Computed values

HSE06 predicts that Si4AsN3O2 (P1) (remark: doubtful: the cell and its end members may not have kept one structure) has a formation energy referenced to the Cmc21 phases of Si2N2O and Si2As2O of 192.3 meV atom⁻¹.
PBEsol gives CaRuFeP2 (I-4m2) a mean density of states in a window of roughly ±0.4 eV centred on EF of 0.443 states/eV per atom.
PBEsol predicts that Mn2PdN (C2/m) has a cell parameter a of 4.847 Å, a b lattice parameter of 2.804 Å and a unit-cell parameter c of 6.676 Å.
mBEEF gives Mg4La2PtCu (Amm2) (remark: doubtful: it includes the strain energy of another functional's geometry) an enthalpy of formation of -0.5 eV/atom.